First-principles data

- rutile SnO2 (P42/mnm), N on O's site next to Sb on Sn's site, charge +1, spin 1/2, about Cs symmetry, nucleus: Sb with 5 O at 1.98 to 2.01 Å and 1 N at 2.07 Å, part of the defect, 2.07 Å from the atom with the most spin: PBEsol on HSE06 geometries (remark: the isotropic part lacks core polarization; in a test radical the isotropic part was over 25% off the all-electron value) ¹²¹Sb Fermi contact hyperfine constant -239 MHz, axial component (A∥ − A$_{iso}$)/2 of the antimony-121 hyperfine tensor -7.27 MHz